First-principles data

formula & space group & case & functional & remark & net spin magnetic moment per cell [μB] & maximum atom-resolved spin moment [μB] \\
\hline
trigonal Pb$_{2}$GeBr$_{6}$ & P$\bar{3}$1m & Sb$_{\mathrm{Pb}}$ defect, 1-in-6 replacement & r²SCAN+rVV10 & doubtful: the cell's symmetry or starting geometry may have kept it from a lower structure & 1 & 0.432 \\
monoclinic Ca$_{2}$CrPO$_{7}$ & Cm & F$_{\mathrm{i}}^{0}$ defect, supercell size: 33 atoms & HLE17 & - & 2 & 1.054 \\